First-principles data

Task: estimate the r2SCAN with HSE06 band edges + a polaron self-interaction correction result for Er on Ga's site in GaAl7N8 (Cm) (an ordered alloy) (remark: the host's gap may be too narrow; 4f levels left out).
Answer: (+1/0) charge transition level above the VBM 0.40 eV and (+1/0) charge transition level below the CBM 4.83 eV

Task: estimate the r2SCAN+rVV10//rev-vdW-DF2 result for the reaction Rh(EtCp)(cod)* → Rh(cod)* + (EtCp)* on Rh(111) (cod: 1,5-cyclooctadiene) (remark: the same calculation in rev-vdW-DF2 missed its lab check; the path may rise further; only an estimate, as no saddle converged; the slab's lower magnetic state isn't used).
Answer: reaction barrier measured from the adsorbed reactant 0.65 eV and saddle-point energy with respect to the gaseous reactant -1.31 eV

Task: estimate the PBE0-D3(BJ)//ωB97X-D3(BJ) result for the gas-phase reaction e + Rh(OAc)$_{3}$ → Rh(OAc)$_{2}$ + OAc⁺ + 2e with rearrangement of the cation (remark: not checked against measurements).
Answer: reaction threshold energy from thermochemistry at 0 K 10.73 eV

Q: What does binary-encounter-Bethe (BEB) theory on Hartree-Fock orbitals with an ωB97M-V threshold give for gaseous Si(CH2SiMe3)(OMe)3 (name: trimethoxy(trimethylsilylmethyl)silane) (remark: not checked against measurements)?
A: The total ionisation cross section σ$_{ion}$ for 70 eV electrons is 29.0 Å², the total ionisation cross section σ$_{ion}$ for 100 eV electrons is 28.6 Å², the total ionisation cross section σ$_{ion}$ for 200 eV electrons is 23.1 Å², the total ionisation cross section σ$_{ion}$ for 500 eV electrons is 13.7 Å² and the total ionisation cross section σ$_{ion}$ for 1000 eV electrons is 8.32 Å².